Calculated properties

crystal & case & method & remark & base-10 logarithm of the per-site reverse rate constant in s⁻¹ at 300 °C and unit coverages \\
\hline
dissociation of adsorbed AlH(CH$_3$)$_2$I into adsorbed AlH(CH$_3$)$_2$ and an adsorbed I atom on Al-terminated γ-TiAl(110) & - & harmonic transition-state theory on r2SCAN+rVV10//rev-vdW-DF2 & the same calculation in rev-vdW-DF2 missed its lab check on barriers; only an estimate, as no saddle converged; the slab's lower magnetic state isn't used & 9.5 \\
Mo(HF)(NH)* → Mo(NH)* + HF* on the Mo/N-terminated β-Mo$_2$N(001) surface & - & harmonic transition-state theory on rev-vdW-DF2 & this method missed its lab check on barriers; the program warned about an electronic state & 11.0 \\
surface reaction Al(CH$_3$)$_2$Cl$_2$* + TaCl$_4$* ⟶ Ta(CH$_3$)Cl$_4$* + Al(CH$_3$)Cl$_2$* on the Al-terminated Al$_3$Ta(110) slab & - & harmonic transition-state theory on r2SCAN+rVV10//rev-vdW-DF2 & the same calculation in rev-vdW-DF2 missed its lab check on barriers; the saddle is only one stage's, and another may be higher; DFT didn't follow the whole path; further bonds break past the saddle & -7.3 \\
decomposition of chemisorbed OH into hydrogen and oxygen adatoms on Rh(111) pre-covered with 9.9 oxygen atoms per nm² & in-plane cell area 1.01 nm² & harmonic transition-state theory on r2SCAN+rVV10//rev-vdW-DF2 & the same calculation in rev-vdW-DF2 missed its lab check on clean surfaces' barriers; the layer rearranges into a higher form than its reference, and a lower one may exist; the search may have missed a lower arrangement of the layer; the products may have a lower form, or attract; the slab's lower magnetic state isn't used & 8.0 \\